rhombohedral Hf$_{2}$PtNiSn$_{2}$ intermetallic (space group R3m, no. 160), (0001) in-plane biaxial strain of -1.5% by MACE-MPA-0 (machine-learned potential) → energy relative to the unstrained cell 7.117 meV/atom, mean in-plane stress, positive in tension -3.819 GPa
tetragonal ordered Sn$_{0.5}$Ge$_{1.5}$Pb (space group I-4m2, no. 119), (001) in-plane biaxial strain of -0.75% by PET-MAD-S 1.6 (machine-learned potential) → energy relative to the unstrained cell 0.646 meV/atom, mean in-plane stress, positive in tension -0.449 GPa